We ran r2SCAN+U+rVV10 on Fr3Co2Cl8 [R-3m, no. 166] and found that its magnetic moment per atom is 0.00 μ_B/atom.

We ran r2SCAN+rVV10 on K3Ce3ThSe8 [R-3m] and found that its magnetic moment per atom is 0.07 μ_B/atom.

When KLiVF6 [C2, no. 5] is calculated with r2SCAN+U, the magnetic moment per atom is 0.11 μ_B/atom.

We ran r2SCAN+U on Rb3K3PuI8 [R-3m] and found that its magnetic moment per atom is 0.40 μ_B/atom.

When V2FePd6 [Fmmm, no. 69] is calculated with r²SCAN, the magnetic moment per atom is 0.00 μ_B/atom.

When Cu2FeTi3(PO4)6 [P1, no. 1] is calculated with r2SCAN+U, the magnetic moment per atom is 0.11 μ_B/atom.

When MnCuAu6 [C2/m, no. 12] is calculated with r²SCAN, the magnetic moment per atom is 0.00 μ_B/atom.

When CoInTiSe3 [P2_1/m, no. 11] is calculated with r²SCAN, the magnetic moment per atom is 0.00 μ_B/atom.

When Y3RhO [Cmcm] is calculated with r²SCAN, the magnetic moment per atom is 0.06 μ_B/atom.

We ran r2SCAN+U on MgV2(PO4)2 [C2/c, no. 15] and found that its magnetic moment per atom is 0.00 μ_B/atom.

We ran r²SCAN on Y6CrGe2S14 [P1] and found that its magnetic moment per atom is 0.00 μ_B/atom.

We ran r²SCAN on Ta3WRu2 [P4/mmm, no. 123] and found that its magnetic moment per atom is 0.05 μ_B/atom.

When Fe2Ni5Si [Pbam] is calculated with r²SCAN, the magnetic moment per atom is 1.15 μ_B/atom.

We ran r2SCAN+rVV10 on C11H9CuN2O6P [P-1, no. 2] and found that its magnetic moment per atom is 0.03 μ_B/atom.

We ran r²SCAN on Na2BaInF8 [P2/m, no. 10] and found that its magnetic moment per atom is 0.00 μ_B/atom.

We ran r²SCAN on Nb2NiS5 [C2/m, no. 12] and found that its magnetic moment per atom is 0.00 μ_B/atom.

When Ta2VPt [P4_2/mmc, no. 131] is calculated with r²SCAN, the magnetic moment per atom is 0.00 μ_B/atom.

We ran r2SCAN+rVV10 on Ba8AgN2 [C2/m, no. 12] and found that its magnetic moment per atom is 0.06 μ_B/atom.

When ZrCo2Ga3 [P6/mmm, no. 191] is calculated with r²SCAN, the magnetic moment per atom is 0.00 μ_B/atom.

When TlBaUS4 [I4mm, no. 107] is calculated with r2SCAN+rVV10, the magnetic moment per atom is 0.00 μ_B/atom.

We ran r2SCAN+rVV10 on CeY2In3Te6 [C2/m, no. 12] and found that its magnetic moment per atom is 0.08 μ_B/atom.

We ran r2SCAN+U on Fr2CeAgI6 [Fm-3m, no. 225] and found that its magnetic moment per atom is 0.10 μ_B/atom.

When SrCoIrO6 [P312] is calculated with r2SCAN+U, the magnetic moment per atom is 0.00 μ_B/atom.

We ran r2SCAN+U on BaW6O18 [P6mm, no. 183] and found that its magnetic moment per atom is 0.02 μ_B/atom.